BEEF-vdW run on GaMn2Mo [P4/mmm], Mo-site W, dopant: W, 25% (remark: doubtful) finished: total spin moment m_s of the cell = 2.512 μB
DFT-PBEsol run on LiBa2AgP2 [P-6m2] (remark: without LO-TO splitting) finished: highest optical phonon frequency at Γ = 365 cm^-1
PET-MAD-S 1.6 (machine-learned potential) run on AgSn4 [P4/nbm] finished: compression modulus = 50 GPa
r²SCAN-L run on GeSi15 [R3], Sb substituting for Si (site 5 of 7), 1 in 30 (remark: doubtful: it includes the strain energy of another functional's geometry) finished: ΔE_sub = 0.71 eV